Computed values

## orthorhombic VTiHf2O8 (Imm2)
SevenNet-0 (machine-learned potential) results
mean atomic volume: 11.7 Å^3/atom

## tetragonal Ni5Sc4Sr (P4/mmm)
r2SCAN meta-GGA results
mean atomic volume: 16.9 Å^3/atom